Simulation summary

Within r2SCAN+rVV10, the (1 0 1̄) face of BiSb₃Se₆ (P2₁/m) is found to have a surface energy per unit area of 0.34 J/m2. Within r2SCAN+D4, the (041) surface of ScTe5 (Cmcm) is found to have a surface energy per unit area of 0.20 J/m2. The (0001) face of K₂GeF₆ (P3̄m1) was studied in r²SCAN, where its surface energy per unit area equals 0.18 J/m2. Within r²SCAN, the (2 2 1) face of Hf₄GaSi (P4/mcc) is found to have a surface energy per unit area of 2.32 J/m2. Within r²SCAN, the (1 0 0) face of NaS₂ (I4̄2d) (remark: perhaps lowered by a distortion) is found to have a surface energy per unit area of 0.33 J/m2. The (100) surface of Ti3TlN (Pm-3m) was studied in r²SCAN, where its surface energy per unit area equals 1.68 J/m2. The (011) surface of CdSiAsP (I212121) was studied in r²SCAN, where its surface energy per unit area equals 0.77 J/m2. The (101̄4) face of Y₂CTe (R3̄m) was studied in r²SCAN, where its surface energy per unit area equals 0.60 J/m2. The (0 0 1) face of La₂Rh₃Bi₂ (Pmmn) was studied in r2SCAN+rVV10, where its surface energy per unit area equals 0.51 J/m2. The (001) surface of Ba(N3)2 (P21/m) was studied in r²SCAN, where its surface energy per unit area equals 0.18 J/m2. The (2 0 1) face of Sc₄Se₃S (Cmmm) was studied in GGA-PBEsol, where its surface energy per unit area equals 0.56 J/m2. Within r2SCAN+rVV10, the (1 0 1̄) face of P₂Se₅ (P2₁/c) is found to have a surface energy per unit area of 0.18 J/m2. Within r²SCAN, the (0 1 0) face of Zn₄Sn₂O₇(O₃) (Imm2) is found to have a surface energy per unit area of 0.69 J/m2. The (202̄1) face of Ca(OH)Cl (P6₃mc) was studied in r2SCAN+rVV10, where its surface energy per unit area equals 0.64 J/m2. The (1 0 1̄) face of WGeAs (C2/m) was studied in r²SCAN, where its surface energy per unit area equals 1.39 J/m2. The (101̄2) face of β-Mg₃As₂ (P3̄m1) was studied in r²SCAN, where its surface energy per unit area equals 0.62 J/m2.